DFT results

Calculations on Zn2SSe [I-42d] (+1% biaxial strain in the (110) plane, other dimensions held) with Stillinger-Weber (force field) yield a min. optical phonon freq. at Γ (imag. as negative) of 121.5 cm-1.